Computed values

Task: estimate the r2SCAN result for ZrCo2B2 [I4/mmm].
Answer: 450 nm reflectance 46 %, 550 nm reflectance 56 %, 633 nm reflectance 61 % and 650 nm reflectance 61 %

Task: estimate the r2SCAN result for V2Ni9Ga [P4/mmm].
Answer: 450 nm reflectance 67 %, 550 nm reflectance 68 %, 633 nm reflectance 70 % and 650 nm reflectance 70 %

Q: What does r2SCAN give for Ca3Rh2Sb3 [Cmcm]?
A: The 450 nm reflectance is 36 %, the 550 nm reflectance is 42 %, the 633 nm reflectance is 46 % and the 650 nm reflectance is 47 %.

Task: estimate the r2SCAN result for Ag2Zn3Ga2 [C2/m].
Answer: 450 nm reflectance 77 %, 550 nm reflectance 80 %, 633 nm reflectance 80 % and 650 nm reflectance 80 %

Task: estimate the r2SCAN result for LaSc2Zn6 [P6/mmm].
Answer: 450 nm reflectance 53 %, 550 nm reflectance 51 %, 633 nm reflectance 59 % and 650 nm reflectance 60 %

Q: What does r2SCAN give for Au2InAl [P21/m]?
A: The 450 nm reflectance is 74 %, the 550 nm reflectance is 71 %, the 633 nm reflectance is 73 % and the 650 nm reflectance is 74 %.

Q: What does r2SCAN give for BaMg2AgGa [I4mm]?
A: The 450 nm reflectance is 62 %, the 550 nm reflectance is 65 %, the 633 nm reflectance is 63 % and the 650 nm reflectance is 64 %.

Task: estimate the r2SCAN result for HfVW [Imma].
Answer: 450 nm reflectance 61 %, 550 nm reflectance 63 %, 633 nm reflectance 59 % and 650 nm reflectance 59 %